{"formula": "RbNaCuP", "sg": "No. 11", "xc": "DFT-HSE06", "mean electron mass [m_e]": 0.29}